Simulation summary

## tetragonal AgTcO4 (001)/trigonal Ge2Sb2Te5 (0001) interface
r²SCAN+rVV10 with HSE06 band edges results
valence-band edge of AgTcO4 above that of Ge2Sb2Te5: -2.25 eV
conduction-band edge of AgTcO4 above that of Ge2Sb2Te5: -0.07 eV

## Cd(0001) on SiC(110) (zinc blende structure)
r²SCAN+rVV10 results
interfacial distance: 2.22 Å

## SrxPb1−xZrO3 (x = 0.5)/SrHfO3 heterostructure, strained to LaScO3 (001)
a dielectric-dependent hybrid+SOC results
remark: this method failed a lab check: barrier for electrons
conduction-band edge of SrHfO3 above that of Sr0.5Pb0.5ZrO3: 0.903 eV

## NiSi2 on Si(001), with segregated O
r2SCAN meta-GGA results
areal energy density of the interface: -0.29 J/m2

## β-(AlxGa1−x)2O3 (x = 0.125)/β-Ga2O3 heterostructure, strained to β-Ga2O3 (010)
a dielectric-dependent hybrid+SOC results
remark: this method failed a lab check: barrier for holes
valence-band edge of β-Al0.25Ga1.75O3 above that of β-Ga2O3: 0.022 eV

## P42/mnm IrO2(101) on P21/c As2S3(010)
r²SCAN+rVV10 results
remark: this method failed a lab check: work of separation
work of separation: 0.84 J/m2

## tetragonal CuInSe2 (110)/tetragonal CuGaSe2 (110) interface
r²SCAN+rVV10 with HSE06 band edges results
valence-band edge of CuInSe2 above that of CuGaSe2: 0.06 eV

## Au3Cu/β-Ga2O3 (100) interface
r²SCAN with HSE06 band edges results
remark: this method failed its lab check
n-type Schottky barrier height: 0.55 eV
p-type Schottky barrier height: 3.63 eV

## tetragonal InGaSb2 (100) [zincblende (110)] on top of orthorhombic AgCu2PS4 (010)
r²SCAN+rVV10 results
work of separation: 0.51 J/m2
closest atomic contact across the interface: 2.58 Å
interface dipole potential step ΔV: -0.22 eV

## LiAlO2 (100) (γ-LiAlO2 structure) covered by Ag (001)
r²SCAN+rVV10 with HSE06 band edges results
n-type Schottky barrier height: 2.41 eV

## F-43m BeTe(110) on I-42d CuInS2(110)
r²SCAN+rVV10 results
work of separation: 1.33 J/m2
minimum atom–atom separation across the interface: 2.07 Å
interfacial dipole shift: -0.01 eV

## a-P2Zr2O9/GaN interface
r²SCAN with hybrid band edges results
remark: a learned potential made the glass; this method failed a lab check: barrier for electrons
conduction band offset (CBO, barrier for electrons): 2.866 eV

## 1L-PdSe2 contacted by TaS2
r²SCAN+rVV10 results
work of separation without relaxation: 0.316 J/m2
interlayer distance: 3.015 Å
contact work function: 6.125 eV
vacuum-level shift ΔE_vac upon sheet adsorption: -0.583 eV

## TaN/Si (110) interface
r²SCAN with HSE06 band edges results
remark: this method failed its lab check
n-type Schottky barrier height: 0.32 eV
p-type Schottky barrier height: 0.80 eV

## tetragonal TeO2 (110) on top of tetragonal RuIn3 (100)
r²SCAN+rVV10 results
work of separation: 1.89 J/m2
closest atomic contact across the interface: 2.16 Å
interface dipole potential step ΔV: -1.11 eV

## cubic RhSi (100)/orthorhombic Ag2BaSnSe4 (001)
r²SCAN+rVV10 with HSE06 band edges results
remark: this method failed a lab check: a barrier's change between two metals on one substrate
n-type Schottky barrier height: 0.78 eV
p-type Schottky barrier height: 0.09 eV

## SiO2 (001) [P4_12_12] on top of cubic HfN (100)
r²SCAN+rVV10 results
remark: this method missed its lab check
out-of-plane static dielectric constant of the film: 3.87

## Al2O3 (01−12) (corundum structure) covered by Au (111)
r²SCAN+rVV10 results
interfacial distance: 2.36 Å

## I4/m Nb4N5(100) on C2/m AlNbO4(001)
r²SCAN+rVV10 results
remark: this method failed a lab check: work of separation
work of separation: 1.05 J/m2

## ZrOs/AlN (000-1) interface
r²SCAN with HSE06 band edges results
remark: this method failed its lab check
n-type Schottky barrier height: 2.64 eV
p-type Schottky barrier height: 2.97 eV

## 1L-SnSe2 contacted by Ta2Se
r²SCAN+rVV10 results
work of separation without relaxation: 0.436 J/m2
interlayer distance: 3.042 Å
contact work function: 3.747 eV
vacuum-level shift ΔE_vac upon sheet adsorption: 1.422 eV

## amorphous NdScO3 on 4H-SiC
r²SCAN with hybrid band edges results
remark: a learned potential made the glass; 4f levels left out
valence band offset (VBO, barrier for holes): 1.981 eV

## ZnWO4 (010) (wolframite structure) covered by Pd (111)
r²SCAN+rVV10 results
interfacial distance: 2.09 Å

## interfacial Mg occupying the Ga site at the Pd(001)/GaAs(001) contact, 1.56×10¹⁴ atoms/cm²
HSE06 hybrid DFT results
remark: a coarse k-mesh; an idealized interface; the same calculation in r2SCAN failed its lab check on Si and Ge
change in electron barrier height upon doping: 0.45 eV

## P63/mmc Zr2InN(0001) on Fm-3m PrH2(111)
r²SCAN+rVV10 results
work of separation: 2.16 J/m2
closest atomic contact across the interface: 2.12 Å
contact potential difference: 1.78 eV

## Mg in place of Ga at the interface of Pt(001) on GaAs(001), 1.56×10¹⁴ per cm²
r2SCAN meta-GGA results
remark: an idealized interface; this method failed its lab check on Si and Ge
dopant energy on the Ga sublattice deep inside GaAs, relative to the primary interface site: 0.57 eV
energy for Ga-site substitution in the seventh GaAs atomic plane with respect to the main interfacial site: 0.44 eV
relative energy ΔE at the substitutional Ga site in the third atomic layer of GaAs (main interface site taken as zero): 0.00 eV
energy of the Ga-site substitutional defect in the first atomic layer on the GaAs side, relative to the primary interface site: 0.24 eV

## body-centered cubic K (110) on top of SiC (110) [F-43m]
r²SCAN+rVV10 results
closest atomic contact across the interface: 2.77 Å
interface dipole potential step ΔV: -2.16 eV

## R-3m MgAl2Se4(0001) on P-3m1 Pd3P2S8(0001)
r²SCAN+rVV10 results
work of separation: 0.09 J/m2
closest atomic contact across the interface: 3.71 Å
interface dipole potential step ΔV: 0.04 eV

## rhombohedral Al2O3 (0001) on top of face-centered cubic Pt (111), which rearranged
r²SCAN+rVV10 results
remark: an idealized interface; this method failed its lab check
ion-relaxed inverse interfacial capacitance C_i⁻¹: -1.2 m²/F
relaxed-ion interfacial contribution to the equivalent oxide thickness: -0.4 Å

## WSi3/a-ZrO2
r2SCAN meta-GGA results
remark: a learned potential made the glass; this method failed a lab check: effective work function on HfO₂
effective metal work function: 3.937 eV

## PtTeSe/MoxW1−xS2 (x = 0.25) van der Waals heterostructure
r²SCAN+rVV10 results
E_b: 16.11 meV/Å²
interlayer distance: 3.388 Å
potential step due to the interface dipole: 0.063 eV

## cubic InAs (110)/tetragonal CuInSe2 (110) interface
r²SCAN+rVV10 with HSE06 band edges results
remark: this method missed its lab check
conduction-band edge of InAs above that of CuInSe2: -0.14 eV